LaYBi (P4/nmm) was studied in HSE06, where its bulk modulus K equals 55 GPa.